Simulation summary

When MgZn3Se3Te (space group R3m) is calculated with r²SCAN, the ΔE_f is -0.9 eV/atom.
When ZnInAlTe4 (space group No. 82) is calculated with optB88-vdW, the ΔE_f is -0.4 eV/atom.
When HfSnO4 (space group No. 47) is calculated with r²SCAN, the ΔE_f is -2.8 eV/atom.
When SnSi5 (space group No. 36) is calculated with PET-OMAD-S (machine-learned potential), the ΔE_f is 0.2 eV/atom.